rev-vdW-DF2 predicts that *CH₂OH → *CHOH + *H over Rh(211) has a carbon-hydrogen distance in the activated complex (bond being broken) of 1.50 Å, an abs(ν_imag) at the TS, rigid slab of 674 cm-1, a Bader charge on the adsorbate in the transition state (net) of -0.07 e and a ZPE difference between transition state and initial state of -0.15 eV.

rev-vdW-DF2 predicts that the reaction CH3CH(CH3)C(CH3)CH3* → CH3C(CH3)C(CH3)CH3* + H* on Ru(10-15) has a carbon-hydrogen distance in the activated complex (bond being broken) of 1.47 Å, an abs(ν_imag) at the TS, rigid slab of 650 cm-1, a Bader charge on the adsorbate in the transition state (net) of -0.12 e and a ZPE difference between transition state and initial state of -0.09 eV.

rev-vdW-DF2 gives the surface reaction CHCHC(C)O(ads) + O(ads) → CCHC(C)O(ads) + OH(ads) on Mo(321) a carbon-hydrogen distance in the activated complex (bond being broken) of 1.55 Å, a H-O bond length in the transition state (forming bond) of 1.25 Å, an abs(ν_imag) at the TS, rigid slab of 1506 cm-1, a Bader charge on the adsorbate in the transition state (net) of -3.21 e and a ZPE difference between transition state and initial state of -0.12 eV.

rev-vdW-DF2 gives formation of cyclo[CH₂CH₂CH₂CH₂CH₂CH₂CHCH]* and H* from cyclo[CH₂CH₂CH₂CH₂CH₂CH₂CH₂CH]* on the Ir(111) facet a carbon-hydrogen distance in the activated complex (bond being broken) of 1.48 Å, an abs(ν_imag) at the TS, rigid slab of 652 cm-1, a Bader charge on the adsorbate in the transition state (net) of 0.06 e and a ZPE difference between transition state and initial state of -0.07 eV.